Calculated properties

compound	space group	method	formation energy per atom [eV per atom]
In3AlP3As	R3m	SevenNet-0 (machine-learned potential)	-0.30
Ba2MgV2O8	R-3m	r2SCAN+D3(BJ)	-2.87
Sc3GaO6	R-3	r2SCAN+D3(BJ)	-3.46
LaSbO4	I41/a	PBEsol	-2.36
Ra2ZrSnO6	Fm-3m	HSE06	-2.76
BaEu4Y	P4/mmm	r2SCAN	0.05
KCuS	Cmcm	HSE06	-0.87
Hf2Ti2N3	I4/mmm	r2SCAN	-1.66